Calculated properties

- orthorhombic Nb<sub>2</sub>CN in Cmmm, shear strain of +1.5% between the [010] and [001] directions: DFT (PBEsol) mean distance to the nearest neighbour 2.176 Å, shortest distance from Nb to its first shell of neighbours 2.137 Å, longest distance from Nb to its first shell of neighbours 2.272 Å